rhombohedral Au<sub>2</sub>In<sub>2</sub>SnBi intermetallic in R3m, #160
functional: GGA-PBEsol
density of states within about 0.4 eV of the Fermi level: 0.402 states/eV per atom